First-principles data

clean Cu(111) surface, full inhibitor layer of imidazole (bound by imidazole → C3H3N2* + ½ H2), in-plane cell area 1.48 nm², areal density of 6.1 molecules/nm² by r²SCAN+rVV10 (remark: this method missed its lab check on layers' densities and losses) -> mean per-molecule reaction energy (ΔE) -0.61 eV, ΔE_rxn for re-adsorbing the most weakly bound molecule -0.37 eV